HSEsol predicts that the V₅Al₃(100) surface in I4̄m2, tetragonal (5.5 Å thick) (remark: doubtful: it includes the strain energy of another functional's geometry) has a surface energy of 2.7 J/m2. MACE-MPA-0 (machine-learned potential) predicts that SrCa₅Se₆ in P6̄2m, hexagonal has a bulk modulus of 46 GPa. HSE06 predicts that the La₂Pd₂O₅(101) surface in P4₂/m, tetragonal (8.5 Å thick) has an electron affinity of 3.3 eV. HSE06 predicts that In2AlGa5Sb2As6 in Fmm2 has a formation energy of -0.4 eV/atom. GGA-PBEsol predicts that Mn₃Fe₄Pd₃Ni₄ in P4mm, tetragonal has a density of states within about 0.4 eV of the Fermi level of 0.940 states/eV per atom, a spin polarisation near the Fermi level of -38.80 %, a shear modulus (Hill average) of 76.59 GPa, a Young's modulus (Hill average) of 200.9 GPa, an elastic constant C11 of 294.3 GPa and an elastic constant C12 of 60.33 GPa. r2SCAN+rVV10 gives the (10-10) surface of Y3NiIn2Ga3 in P-62m (6.1 Å film) a density of states within about 0.2 eV of the Fermi level of 0.781 states/eV per atom. r²SCAN predicts that the La₃Bi₂Se(101̄0) surface in P3̄m1, trigonal (3.9 Å thick) has a density of states within about 0.2 eV of the Fermi level of 0.770 states/eV per atom. BEEF-vdW predicts that a nanosheet of W₂S₃Te in C2/m, monoclinic (3L) (remark: doubtful) has an ionization energy of 5.5 eV.